Calculated properties

PET-OMat-S (machine-learned potential) predicts that a two-dimensional structure of NbSnSeS3 [Pm] (1 layer) (remark: doubtful: it includes the strain energy of another functional's geometry) has a cleaving energy of -0.1 J m-2.
GGA-PBEsol gives a (11-20)-oriented AlWRu surface [P3m1] (7.1 Å film) a work function of 4.4 eV.
PBEsol+D3(BJ) gives a (311)-oriented alpha-tin surface [Fd-3m] (10.0 Å film, hydrogen-capped) an electron affinity χ of 4.4 eV.
GLLB-SC predicts that ScSi2NbO8 [I-4m2] has a calculated largest gap near EF of 5.365 eV and a calculated highest occupied to lowest unoccupied eigenvalue gap of 5.365 eV.